Computed values

SrMg2H6 (No. 123)
functional: r2SCAN
calculated band gap: 3.27 eV

Tl2U3TaO12 (No. 2)
functional: HSE06
calculated band gap: 2.86 eV

Tc2O5 (ditechnetium pentoxide) (No. 15)
functional: HSE06
calculated band gap: 0.00 eV

(NO2)BiF6 (No. 65)
functional: HSE06
calculated band gap: 5.07 eV

Sc4RuCu2 (R-3m)
functional: r2SCAN
calculated band gap: 0.00 eV

alpha-CaAlF5 (C2/c)
functional: HSE06
calculated band gap: 9.63 eV

HfZr2O (No. 52)
functional: r2SCAN
calculated band gap: 0.00 eV

Tb3CuSnSe7 (No. 173)
functional: HSE06
remark: 4f levels left out
calculated band gap: 1.93 eV

YNbN2 (No. 62)
functional: HSE06
calculated band gap: 0.00 eV

MnPdO4 (P21/c)
functional: HSE06
calculated band gap: 1.52 eV

PbTiO3 (C2/m)
functional: HSE06
calculated band gap: 3.52 eV

CaBiO(PO4) (No. 2)
functional: HSE06
calculated band gap: 4.79 eV

Rb3K2ReO6 (C2/m)
functional: HSE06
calculated band gap: 3.75 eV

RbHB2P2O9 (P21/c)
functional: r2SCAN
calculated band gap: 6.63 eV

Ag3CrSe4 (No. 215)
functional: HSE06
calculated band gap: 0.00 eV

La2ZnN2 (No. 139)
functional: HSE06
calculated band gap: 0.00 eV